First-principles data

According to DFT-r2SCAN, Pt₄Mg₃Sc₂ (space group C2/m) has a states at the Fermi level per eV per atom of its element (Sc 3d) of 0.50 and a states at the Fermi level per eV per atom of its element (Pt 5d) of 0.12. At the DFT-r2SCAN level, Au₃CuLa₂ (space group Pmm2) shows a states at the Fermi level of 0.65 per eV per atom. At the DFT-r2SCAN level, RuMoLaP₂ (space group I-4m2) shows a mean interband ε2 from 800 to 2500 nm of 26. At the DFT-r2SCAN level, FeVSi₂ (space group Immm) shows a nearest neighbours (Fe–Si) of 2.25 Å and a nearest neighbours (V–Si) of 2.54 Å. According to r2SCAN+U, CuMg30CrO32 (space group P4/mmm) has a mean electron mass of 44.00 electron masses. According to r2SCAN+rVV10, BiPtCa₄O (space group I4mm) has a mean Bader basin volume (Ca) of 14.3 Å³, a mean Bader basin volume (Pt) of 43.5 Å³, a mean Bader basin volume (Bi) of 52.6 Å³ and a mean Bader basin volume (O) of 15.9 Å³. According to DFT-r2SCAN, AuScSi (space group P-6m2) has a nearest neighbours (Au–Si) of 2.50 Å, a nearest neighbours (Sc–Si) of 2.81 Å and a nearest neighbours (Sc–Au) of 2.85 Å. According to r2SCAN+rVV10, SrTeCl6 (space group R-3) has a hole mass (in the ab plane) of 6.0 m_e and a hole mass (along c) of 4.6 m_e. At the DFT-r2SCAN level, Zn₂IrRh (space group Fm-3m) shows a states at the Fermi level of 0.58 per eV per atom. At the DFT-r2SCAN level, C15 Ru₂Pu shows a colour CIELAB (L*) of 85, a colour CIELAB (a*) of -1, a colour CIELAB (b*) of 4 and a colour CIELAB (C*) of 4. At the DFT-r2SCAN level, Rh₃NiGe (space group Cmcm) shows a theoretical band gap of 0.00 eV. At the DFT-r2SCAN level, Zn₂AuLa₈ (space group C2/m) shows a states at the Fermi level per eV per atom of its element (La 5d) of 0.89, a states at the Fermi level per eV per atom of its element (La 4f) of 0.098, a states at the Fermi level per eV per atom of its element (Au 5d) of 0.090 and a states at the Fermi level per eV per atom of its element (Zn 3d) of 0.016. At the DFT-r2SCAN level, AlInCu₂Se₄ (space group I-4) shows a mean electron mass of 0.12 electron masses. At the r2SCAN+rVV10 level, Tl3SCl (space group C2/m) shows an energy above hull of 60 meV/atom, a cohesive energy of 2.97 eV/atom, a density of 7.58 g/cm³ and a formation energy with spin-orbit coupling of -0.603 eV/atom. At the DFT-r2SCAN level, Sr3Ga2Ge3 (space group Cmcm) shows a mean Bader basin volume (Sr) of 20.8 Å³, a mean Bader basin volume (Ga) of 21.9 Å³ and a mean Bader basin volume (Ge) of 32.3 Å³. At the r2SCAN+rVV10 shifted to the HSE06 gap level, rubidium disulfide (Rb₂S₂) (space group P-62m) shows a refractive index at 589 nm (across c) of 1.75 and a refractive index at 589 nm (along c) of 1.99. According to DFT-r2SCAN, Bi₄Rh₆Sr (space group P-6m2) has a mean interband ε2 from 800 to 2500 nm of 31. According to DFT-r2SCAN, LaRaLiTeO₆ (space group F-43m) has a mean Bader basin volume (Li) of 3.0 Å³, a mean Bader basin volume (Ra) of 22.5 Å³, a mean Bader basin volume (La) of 19.6 Å³, a mean Bader basin volume (Te) of 8.1 Å³ and a mean Bader basin volume (O) of 13.2 Å³. According to DFT-r2SCAN, BiGa₃Pt₄Ca₂ (space group P-4m2) has a reflectance (450 nm) of 50 %, a reflectance (550 nm) of 63 %, a reflectance (633 nm) of 66 % and a reflectance (650 nm) of 65 %. At the r2SCAN+rVV10 level, RhLa₄PTe₂ (space group P2/m) shows a mean interband ε2 from 800 to 2500 nm of 8.0. According to DFT-r2SCAN, Zn₄Ni₅W (space group P4/mmm) has a nearest neighbours (Ni–Zn) of 2.48 Å and a nearest neighbours (W–Ni) of 2.62 Å. At the r2SCAN+rVV10 level, La₂SeS (space group R-3m) shows a shear modulus of 39.6 GPa, a Young's modulus of 102 GPa, a Poisson ratio of 0.29, a density of 6.05 g/cm³, a hydrostatic bulk modulus of 80.2 GPa and a universal anisotropy index of 2.6. At the DFT-r2SCAN level, AuCr₂V₃ (space group P4/mmm) shows a reflectance (450 nm) of 59 %, a reflectance (550 nm) of 55 %, a reflectance (633 nm) of 54 % and a reflectance (650 nm) of 55 %. At the DFT-r2SCAN level, SnHgAg₂F₈ (space group P2/m) shows a field gradient Vzz (Ag) of 2.71 ×10²¹ V/m², a field gradient's asymmetry (Ag) of 0.06, a field gradient Vzz (Sn) of 4.67 ×10²¹ V/m² and a field gradient's asymmetry (Sn) of 0.13.